DFT results

[DFT (r2SCAN)] SrSn₂ (Fd3̄m): Sr-site V_zz = 0.00 ×10²¹ V/m², Sn-site V_zz = 11.0 ×10²¹ V/m², EFG asymmetry parameter η at the Sn site = 0.00
[DFT (r2SCAN)] alpha-Mn-type Zr₅Re₂₄: ΔE_f = -0.26 eV atom⁻¹
[DFT (r2SCAN)] La2LuRhO6 (P21/c): energy offset between the first and second valence bands = 0.00 eV
[DFT (r2SCAN)] Sr₃PuN₄ (Fmm2): electron effective mass along the a axis = 2.0 mₑ, electron effective mass along the c axis = 2.9 mₑ, effective mass of electrons along the crystallographic b axis = 5.6 mₑ
[hybrid DFT (HSE06)] Rb₂SrNp₂O₇ (I4/mmm): computed min. direct gap = 3.10 eV
[DFT (r2SCAN)] La₄TiN₅ (I4): abs. cross section per particle volume (small sphere in water, 400–700 nm) = 6.7 μm²/μm³, abs. cross section per particle volume (small sphere in water, 700–1350 nm) = 9.2 μm²/μm³
[DFT (r2SCAN)] Li2CeSnS4 (P2/m): Sn-site V_zz = 0.96 ×10²¹ V/m², EFG asymmetry parameter η at the Sn site = 0.48
[DFT (r2SCAN)] SrMgGa₂Al (I4̄m2): average volume of strontium atoms by Bader partitioning = 19.9 Å^3, average volume of magnesium atoms by Bader partitioning = 7.3 Å^3, average volume of gallium atoms by Bader partitioning = 32.5 Å^3, average volume of aluminum atoms by Bader partitioning = 18.9 Å^3
[DFT (r2SCAN)] TaNbMo (I4mm): density of states at the Fermi energy = 0.89 per eV per atom
[DFT (r2SCAN)] Y3Cu7Al2 (R-3m): unscreened plasma energy of the conduction electrons = 4.06 eV, lowest bare plasma energy over all polarisations = 3.61 eV, lowest plasmon frequency = 13.71 eV, localized surface plasmon resonance quality factor −ε_1/ε_2 at 633 nm = 0.75, solar energy absorption of an opaque layer = 35 %, T_vis of a 10 nm film = 37 %
[r2SCAN+rVV10] C₇H₂ClF₃O₂ (P2₁/c): chlorine 3p occupation number per atom = 5.0, centre of gravity of the occupied Cl 3p states with respect to the top of the valence band = -3.16 eV, fluorine 2p occupation number per atom = 5.2, centre of gravity of the occupied F 2p states with respect to the top of the valence band = -6.01 eV
[DFT (r2SCAN)] LaMg2InGa (I4mm): ε_2 at 0.5 eV excluding the intraband (Drude) term = 60, ε_2 at 0.75 eV excluding the intraband (Drude) term = 49, ε_2 at 1 eV excluding the intraband (Drude) term = 32, ε_2 at 1.25 eV excluding the intraband (Drude) term = 38, ε_2 at 1.5 eV excluding the intraband (Drude) term = 25, ε_2 at 2 eV excluding the intraband (Drude) term = 19
[DFT (r2SCAN)] Bi₅Nb₂O₁₂ (C2/m): hole effective mass along the c axis = 1.1 mₑ, b-axis hole mass m_h,b = 6.3 mₑ
[DFT (r2SCAN)] SrY₂Zn₃ (P4/mmm): abs. cross section per particle volume (small sphere in water, 400–700 nm) = 20 μm²/μm³, abs. cross section per particle volume (small sphere in water, 700–1350 nm) = 7.2 μm²/μm³
[DFT (r2SCAN)] Mg₃Ir₄Si (I4/mmm): mean atomic volume = 14.0 Å3/atom
[r2SCAN+rVV10] NaBaSeF (P4/nmm): Na-site V_zz = -0.61 ×10²¹ V/m², EFG asymmetry parameter η at the Na site = 0.00, absolute value of eQV_zz/h at the sodium nucleus = 1.54 MHz, position of the highest-frequency peak in the sodium NQR spectrum = 0.768 MHz, Ba-site V_zz = 6.97 ×10²¹ V/m², EFG asymmetry parameter η at the Ba site = 0.00